{"formula": "MoCu3Al6", "sg": "No. 156", "xc": "SevenNet-0 (machine-learned potential)", "bulk modulus [GPa]": 98}
{"formula": "NbWC2", "sg": "No. 25", "case": "+2% strain applied along the [100] axis", "xc": "r²SCAN", "volume [Å³ per atom]": 11.1}
{"formula": "BaCu2GeS4", "sg": "No. 121", "xc": "r²SCAN", "formation energy [eV per atom]": -0.92}
{"formula": "BaTl2Se2O8", "sg": "No. 166", "xc": "HSE06", "density [g/cm³]": 5.970, "mean distance to the nearest neighbour [Å]": 1.903, "lattice constant a [Å]": 5.929, "lattice constant c [Å]": 22.80, "mean distance from the Ba site to its 6 nearest neighbours [Å]": 2.767}
{"formula": "PdSn3P4", "sg": "Pmm2", "xc": "HSE06", "density of states within about 0.4 eV of the Fermi level [states/eV per atom]": 0.200}
{"formula": "Te2Se", "sg": "No. 160", "case": "biaxially strained by -1.2% in the (0001) plane", "xc": "PET-OMat-S+D3(BJ) (machine-learned potential)", "energy relative to the unstrained cell [meV/atom]": 2.210, "mean in-plane stress, positive in tension [GPa]": -0.982}
{"formula": "PdCu4Ni2", "sg": "No. 2", "xc": "PET-OMat-S (machine-learned potential)", "volume [Å³ per atom]": 12.0}
{"formula": "HfZr3Co4Pt4In4", "sg": "No. 215", "xc": "mBEEF", "net magnetic moment [μB per atom]": 0.49}
{"formula": "C4MnNO5", "sg": "No. 15", "xc": "rVV10", "lattice constant a [Å]": 11.46, "lattice constant b [Å]": 6.544, "lattice constant c [Å]": 9.234, "density [g/cm³]": 1.978, "mean distance to the nearest neighbour [Å]": 1.207, "β of the conventional cell [°]": 107.2}
{"formula": "Ti2CuAl", "sg": "Pmmm", "case": "at 8 GPa", "xc": "LDA", "calculated band gap [eV]": 0.00}
{"formula": "Fe2Pt3Co2", "sg": "No. 12", "xc": "PBEsol+DMFT", "largest lasting moment of a d shell in the paramagnet [μB]": 2.382, "largest instantaneous moment of a d shell [μB]": 2.698}
{"formula": "Y2Sc2O", "sg": "P4/mmm", "case": "at 6 GPa", "xc": "LAK", "density of states within about 0.2 eV of the Fermi level [states/eV per atom]": 0.909}
{"formula": "Ag2SbGaSe4", "sg": "No. 40", "xc": "PBEsol", "remark": "doubtful: it relaxed to a cell whose proportions differ from the given one's by over 8%", "volume [Å³ per atom]": 26.9}
{"formula": "TaRh2", "sg": "No. 65", "case": "biaxially strained by -0.75% in the (100) plane", "xc": "PBEsol+DMFT", "calculated band gap [eV]": 0.00}
{"formula": "CsBe4Sb3", "sg": "No. 123", "xc": "MACE-MPA-0 (machine-learned potential)", "elastic constant C44 [GPa]": 18.16, "Poisson's ratio (Hill average)": 0.318, "longitudinal speed of sound in a polycrystal [km/s]": 3.565, "transverse speed of sound in a polycrystal [km/s]": 1.841, "elastic Debye temperature [K]": 214.6}
{"formula": "LaAu2Hg2", "sg": "No. 139", "xc": "MS2", "density of states within about 0.2 eV of the Fermi level [states/eV per atom]": 0.479}
{"formula": "In3AlP3As", "sg": "Pmm2", "xc": "PBEsol", "volume [Å³ per atom]": 24.7}
{"formula": "BaCa5O6", "sg": "No. 12", "xc": "r²SCAN", "volume [Å³ per atom]": 15.1}
{"formula": "Ni2CuSn", "sg": "Fm-3m", "case": "+3% shear strain between [110] and [001]", "xc": "HSEsol", "calculated band gap [eV]": 0.00}
{"formula": "Rb2CaMgAs2", "sg": "No. 115", "xc": "PET-OMat-S+D3(BJ) (machine-learned potential)", "lowest optical phonon at the zone centre (negative if imaginary) [cm⁻¹]": 64.71}
{"formula": "BaMg2Au2", "sg": "No. 139", "xc": "v2-sregTM", "density of states within about 0.2 eV of the Fermi level [states/eV per atom]": 0.468}
{"formula": "AgBiS", "sg": "No. 1", "case": "at a pressure of 8 GPa", "xc": "PET-OMAD-S (machine-learned potential)", "volume [Å³ per atom]": 19.8}
{"formula": "GaAlTe3", "sg": "No. 36", "xc": "MACE-MPA-0+D3(BJ) (machine-learned potential)", "remark": "without LO-TO splitting", "highest zone-center phonon frequency [cm⁻¹]": 254}
{"formula": "Pb2SnSTeSe", "sg": "Cm", "xc": "PBEsol", "lattice constant a [Å]": 22.34, "lattice constant b [Å]": 4.308, "lattice constant c [Å]": 7.520, "density [g/cm³]": 7.513, "mean distance to the nearest neighbour [Å]": 2.946, "β of the conventional cell [°]": 109.5}